Compound, System, Method, Remark, Phonon frequency at 50% cumulative lattice thermal conductivity [THz], Phonon mean free path (MFP) at which cumulative κ reaches 50% of the total [nm]
4H-SiC, "point defect Au(C), 4H polytype, hexagonal (h) C site, charge +1, no free-carrier scattering, 1e20 defects/cm³, 300 K, relaxation-time approximation", PBEsol (partly with r2SCAN force constants) + T-matrix and Boltzmann transport, "the same calculation in r2SCAN missed its lab check on dopants that give free carriers; the defect's scattering is probably a little low; from a small supercell, whose images affect the defect strongly", 5.9, 63